DFT results

[DFT-LDA] RhPd, (0001) slab, t_film ≈ 9 Å, surface ∥ parent {0001}_hex, Ni replacing the outermost Pd: work function φ = 4.73 eV
[HISS] Ca2Au3Bi (P6/mmm), Zr substituting for Ca (next to 12 Au and 2 Ca), 1 in 12 (remark: doubtful): electronic DOS in a window of about ±0.4 eV centered on the Fermi energy = 0.271 states/eV per atom
[HSE06 hybrid DFT] monoclinic CsCOF3 (cesium trifluoromethoxide) (P2_1/c): a-axis length = 6.051 Å, unit-cell parameter b = 7.912 Å, c = 9.611 Å, lattice parameter β (conventional cell) = 91.14 degrees
[HSE06 hybrid DFT] tetragonal Pd7CuAs2(100) surface (I4/mmm), 7.9 Å thin film: computed energy band gap = 0.00 eV
[BEEF-vdW] RuRhCo (I4mm) (remark: doubtful): net magnetic moment μ = 0.34 μ_B/atom
[HSE06 hybrid DFT] rhombohedral Mo3N2(10-11) surface (R-3m), 9.8 Å thin film: work function φ = 4.43 eV
[HSE06 hybrid DFT] tetragonal La2PdGa10(101) surface (I4/mmm), 4.3 Å thin film: work function φ = 3.97 eV
[PBEsol+DMFT] trigonal W2V2S5Te3 (P3m1), Sb incorporated on the W sublattice (Sb(W)) (next to 6 Te), substitution level 1/6: largest screened d-shell local moment in the paramagnetic phase = 0.618 μ_B, largest equal-time local magnetic moment of any d shell = 1.920 μ_B